crystal, space group, case, method, remark, result, expt.
Hg6Si2O7, No. 12, -, r2SCAN+rVV10, -, shear modulus μ 25 GPa; modulus of elasticity 67 GPa, -
Ba2Sc2O5, No. 46, -, DD-r2SCANH with spin-orbit coupling, -, minimum direct energy gap less the fundamental gap with the dielectric-dependent hybrid DD-r²SCANH 0.00 eV, -
Nb2B, No. 140, (101) slab, r²SCAN, -, work function Φ 3.38 eV, -
YMg16Al12, No. 217, (110) slab, r²SCAN, -, work function Φ 3.78 eV, -
Fe3Al2Si3, No. 2, Au at an interstitial site, r²SCAN, -, binding energy for single-Au insertion -3.34 eV; relaxation volume of one Au interstitial 21.5 Å^3; difference in total cell magnetic moment (with minus without one interstitial Au atom) 1 Bohr magnetons, -
SmNi2P2, No. 139, "(001) slab, nonmagnetic calculation", r²SCAN, -, work function Φ 2.45 eV, -
LuCoC2, No. 38, -, r2SCAN+rVV10, -, formation energy -0.40 eV/atom, -
Hf3CoGe3, No. 12, -, r²SCAN, -, lowest antisite pair formation energy 1.27 eV, -
HgCdTeSe, No. 160, -, PBEsol-1/2, -, PBEsol-1/2 band gap 0.79 eV, -
ZrIn3, I4/mmm, (116) surface, r²SCAN, -, surface formation energy 0.89 J m⁻², -
Gd2Os, No. 11, (100) slab, r2SCAN+rVV10, perhaps lowered by a distortion, surface formation energy 1.18 J m⁻², -
Mn2Te3O8, No. 15, -, r2SCAN+rVV10, -, formation energy -1.44 eV/atom, -
SmCd2Pb, P4/mmm, -, r2SCAN+rVV10, -, Wulff shape elongation 1; equilibrium morphology flatness 1.166; percentage of total facet area from the dominant form in the equilibrium morphology 29 %; Wulff-averaged surface energy 1.01 J m⁻²; E_form (5 nm NP) -0.250 eV/atom; ECS sphericity 0.96, -
La27RhPt17, No. 1, (110) slab, r²SCAN, -, surface formation energy 0.85 J m⁻², -
Sc3GeS2, No. 71, -, r²SCAN, -, net spin moment 0.00 μB/atom, -
BaTeO4, No. 14, -, r²SCAN, -, net spin moment 0.00 μB/atom, -
Ca3Cr2O7, No. 36, -, r²SCAN, -, shear modulus μ 83 GPa; modulus of elasticity 214 GPa, -
CaVSiO5, P21/c, -, r2SCANh, -, calculated smallest direct gap 2.03 eV; D_calc 3.68 g cm⁻³; ΔE vs. competing phases -7 meV per atom, -
Nb2W3Mo2, No. 166, -, r²SCAN, -, lowest antisite pair formation energy 0.07 eV, -
CeMn2Ge4O12, P4/nbm, interstitial Mg, r2SCAN+U, -, difference in total cell magnetic moment (with minus without one interstitial Mg atom) 0.13 Bohr magnetons, -
Cd4Te3Se, No. 215, (100) slab, r2SCAN+rVV10, -, surface formation energy 0.46 J m⁻², -
MgBeO2, No. 122, (101) slab, r²SCAN, -, surface formation energy 1.63 J m⁻², -
LiSrAlF6 (LiSAF), -, -, r²SCAN, -, D_calc 3.43 g cm⁻³; ΔE vs. competing phases -2 meV per atom; crystal binding energy relative to isolated atoms 5.23 eV/atom, "density = 3.45 g/cm³ (trigonal, 300 K)"
delta-FeAl3Si2, No. 60, -, GGA-PBEsol, -, V/N 14.2 Å3/atom, -